r²SCAN molecular dynamics gives the recoil ejection of Hf from the surface of hydroxylated monoclinic HfO2(001), with 7.6 bridging OH per nm², then modified (OH replaced by F: 5.7 per nm²) (kick along the outward normal to the Hf atom, which has 4 Hf-O and 2 Hf-F bonds to the surface and lies 1.16 Å below the highest atom, 1.06 nm² cell at 0 K) (remark: not checked against measurements) a kinetic energy left in the outward centre-of-mass motion of HfF2O once free of the surface, estimated for a recoil of 35.86 eV of 18.62 eV.